First-principles data

| formula | symmetry | case | functional | remark | result |
|---|---|---|---|---|---|
| tetragonal Mg5AuZn2 | I4/mcm, #140 | point defect Hg_Au, with 25% mercury | r2SCAN | - | average distance from the dopant site to its 10 nearest neighbors 2.999 Å; atomic volume change ΔΩ/Ω_0 1.447 % |
| monoclinic La5Ga2 | C2/c, #15 | point defect Cd_Ga, 1 out of 8 | r2SCAN | - | average distance from the dopant site to its 10 nearest neighbors 3.436 Å; atomic volume change ΔΩ/Ω_0 1.222 % |
| TlSe-type InGaTe2 | I4/mcm, #140 | point defect Co_In, 1 out of 8 | r2SCAN | doubtful: the cell's symmetry or starting geometry may have kept it from a lower structure | average distance from the dopant site to its 10 nearest neighbors 3.397 Å |